DFT results

With rev-vdW-DF2, we obtain for NH2N(ads) on W(110) a shortest bond from adsorbate N to surface W of 2.05 Å, a N-N bond length within the adsorbate of 1.43 Å and a N-H bond length within the adsorbate of 1.03 Å.